crystal  space group  system  experimental value  functional  remark  work function Φ [eV]
magnesium oxide  -  (001)-oriented slab, approximately 10 Å thick, with Cu on the outermost Mg sites  -  optB86b-vdW  -  5.5
(10-10) trigonal RhCo2 surface  P-3m1  8.9 Å slab  -  r²SCAN  -  4.8
(100) monoclinic NiPdSi2 surface  P21  9.0 Å slab  -  r²SCAN  -  5.0
epsilon-Ag3Sn  Pmmn  (100) surface, 7.3 Å film  -  GGA-PBE  -  4.3
monoclinic SnMoS4  Cm  two-dimensional structure, thickness 1 layer  -  PBE+D3(BJ)  -  5.9
(010) orthorhombic ZrTiSi4 surface  Amm2  3.6 Å slab  -  DFT-LDA  -  4.5
PtGe2  Pnnm  (001) surface, 7.3 Å film  -  r²SCAN  -  4.7
(111) fluorite-type nickel disilicide surface  -  6.2 Å slab  NiSi2 (Fm-3m): work function = 5.03 eV  GGA-PBE  -  4.5
(110) orthorhombic Fe3NiB2 surface  Fmm2  7.2 Å slab  -  DFT-LDA  -  4.6
(110) tetragonal Zr2PdZn surface  P4/mmm  9.5 Å slab  -  GGA-PBEsol  -  4.3
(100) MnP-type nickel germanide surface  -  5.4 Å slab  -  GGA-PBEsol  -  4.5
(10-11) trigonal MgAl2 surface  P-3m1  10.1 Å slab  -  BLYP  -  3.0
(100) tetragonal NbSiAs surface  P4/nmm  5.2 Å slab  -  GGA-PBE  -  4.5
(010) orthorhombic TiCoNi2Al2 surface  Amm2  8.1 Å slab  -  GGA-PBEsol  -  4.6
MoTe2  -  As substituting for Te in a sheet, 7.14% As  -  WC  doubtful  5.0
(010) orthorhombic PtCu5 surface  Cmmm  10.8 Å slab  -  GGA-PBEsol  -  4.7
(10-10) trigonal YAl2N3 surface  P-3m1  8.1 Å slab  -  BLYP  -  3.7
(001) monoclinic Ag2Al3 surface  C2/m  15.0 Å slab  -  GGA-PBE  -  4.3
(11-20) hexagonal titanium aluminide surface  P-6m2  7.2 Å slab  -  r²SCAN  -  3.4
(110) CaC2-type lanthanum dicarbide surface  -  11.2 Å slab  -  r²SCAN  -  2.2
(100) orthorhombic Mo2Re surface  Fmmm  4.7 Å slab  -  vdW-DF-cx  -  3.8
(0001) C40 tungsten disilicide surface  -  11.1 Å slab  WSi2 (I4/mmm): work function = 4.7 eV (approximate mid-value of reported values)  HSE  -  4.4
HfSeTe  P3m1  sheet, 3 layers  -  PBE+D3(BJ)  doubtful  4.7
SnGeSb4Te8  -  Pb dopant on a Sb site (site 3 of 4) in a sheet, 12.5% Pb substitution  -  DFT-LDA  doubtful  4.8